Simulation summary

Crystal; Space group; Theory; Remark; Result; lab value
hexagonal Ti(0001) on cuprite Cu2O(111); -; r2SCAN+rVV10; -; "closest atomic contact across the interface 1.91 Å; interface dipole Δ 0.124 eV"; -
tetragonal BaWO4(101)/tetragonal SnO2(101) interface; -; r2SCAN+rVV10 with HSE06 band edges; -; "barrier height for holes going from BaWO4 to SnO2 -0.329 eV; barrier height for electrons going from SnO2 to BaWO4 3.03 eV"; -
monoclinic Na2FeAlO4 (sodium iron aluminum oxide); P2_1, no. 4; r2SCAN+U; -; calculated Eg (direct) 3.70 eV; -
rhombohedral Hf2Ta2C3 (hafnium tantalum carbide); R-3m, no. 166; r²SCAN; -; "shear modulus μ 183 GPa; elastic modulus (E) 443 GPa"; -
film of WC on ZnS(110); -; r²SCAN; -; interfacial energy γ 2.23 J/m2; -
cubic GaP(111)B/hexagonal ZnS(0001)A [4H polytype] interface; -; r2SCAN+rVV10 with HSE06 band edges; -; "barrier height for holes going from GaP to ZnS 0.729 eV; barrier height for electrons going from ZnS to GaP -0.500 eV"; the interface of ZnS with GaP: valence band offset 0.83 eV (GaP's edge is the higher)
Ir(001) in contact with Y2O3(110) (bixbyite structure); -; r2SCAN+rVV10; -; interface distance d_int 2.26 Å; -
Fm-3m NaCl(100) on R-3m RbNdS2(10-14); -; r2SCAN+rVV10 with HSE06 band edges; 4f levels left out; "barrier height for holes going from NaCl to RbNdS2 -2.25 eV; barrier height for electrons going from RbNdS2 to NaCl 1.36 eV"; -
TiSi2(001) (Fddd) contact on cubic BaSnO3(100), fit 3; -; r2SCAN+rVV10 with HSE06 band edges; this method failed a lab check: a barrier's change between two metals on one substrate; "electron barrier height -0.736 eV; hole barrier height 3.32 eV"; -
hcp Os(0001) contact on cubic BAs(110); -; r2SCAN+rVV10 with HSE06 band edges; this method failed a lab check: a barrier's change between two metals on one substrate; "electron barrier height 1.33 eV; hole barrier height 0.421 eV"; -
cubic RbBr(100) on orthorhombic Si2CN4(100); -; r2SCAN+rVV10; -; "work of interfacial separation 0.370 J/m2; closest atomic contact across the interface 2.37 Å; interface dipole Δ -0.735 eV"; -
Im-3m Nb(110) on Fm-3m CaS(100); -; r2SCAN+rVV10; -; "closest atomic contact across the interface 2.62 Å; interface dipole Δ 2.44 eV"; -
α-Mg3Sb2(0001)/trigonal La2O2S(0001) interface, fit 2; -; r2SCAN+rVV10 with HSE06 band edges; -; "barrier height for holes going from Mg3Sb2 to La2O2S 2.68 eV; barrier height for electrons going from La2O2S to Mg3Sb2 -0.881 eV"; -
Fm-3m CaS(100) on I-42d CdGeAs2(100); -; r2SCAN+rVV10 with HSE06 band edges; -; "barrier height for holes going from CaS to CdGeAs2 -1.88 eV; barrier height for electrons going from CdGeAs2 to CaS 1.06 eV"; -
monoclinic Sr4PbTi3O12 (strontium lead titanium oxide); P2_1, no. 4; PBEsol; -; net spin moment 0.0 μB per atom; -
I41/amd LuPO4(110) on P42/mnm SnO2(101); -; r2SCAN+rVV10 with HSE06 band edges; -; "barrier height for holes going from LuPO4 to SnO2 -0.519 eV; barrier height for electrons going from SnO2 to LuPO4 4.92 eV"; -
orthorhombic V2NiBe2Si (vanadium nickel beryllium silicide); Cmcm, no. 63; r²SCAN; -; "maximum local magnetic moment 0.89 Bohr magnetons; spontaneous magnetization 0.00 T; abs((N_↑ − N_↓)/(N_↑ + N_↓)) at EF 0.00 %; energy gain of the FM state over the most stable alternative spin configuration -12 meV per magnetic atom"; -
ZrN(100)–ML HfS2 interface; -; r2SCAN+rVV10; -; "unrelaxed W_sep 1.77 J/m2; vertical distance between the monolayer and the surface 2.68 Å; WF of the contact 2.15 eV; vacuum-level shift ΔE_vac upon sheet adsorption 2.83 eV"; -
cubic C(100)/trigonal CaMg2N2(10-11) interface, fit 3; -; r2SCAN+rVV10 with HSE06 band edges; -; "barrier height for holes going from C to CaMg2N2 -0.771 eV; barrier height for electrons going from CaMg2N2 to C 1.23 eV"; -
rock-salt MgO(100)/cubic SrZrO3(100) interface; -; r2SCAN+rVV10 with HSE06 band edges; -; "barrier height for holes going from MgO to SrZrO3 -0.0510 eV; barrier height for electrons going from SrZrO3 to MgO 1.79 eV"; -
orthorhombic intermetallic Ho2Pt3Al9; Cmcm, no. 63; r²SCAN; 4f moments left out; "maximum local magnetic moment 0.13 Bohr magnetons; spontaneous magnetization 0.05 T; abs((N_↑ − N_↓)/(N_↑ + N_↓)) at EF 60 %"; -
IrTe2–ML WSe2 interface; -; r2SCAN+rVV10; -; "unrelaxed W_sep 0.330 J/m2; vertical distance between the monolayer and the surface 3.43 Å; WF of the contact 5.09 eV; vacuum-level shift ΔE_vac upon sheet adsorption -0.381 eV"; -
monoclinic MgWO4(11-1) on monoclinic ZrO2(11-1); -; r2SCAN+rVV10; -; "work of interfacial separation 1.59 J/m2; closest atomic contact across the interface 1.96 Å; interface dipole Δ -0.0176 eV"; -
Fm-3m CoSi2(110) on I4/mmm NbGa3(112); -; r2SCAN+rVV10; -; "work of interfacial separation 2.83 J/m2; closest atomic contact across the interface 2.37 Å; work function of CoSi2 minus that of NbGa3 0.672 eV"; -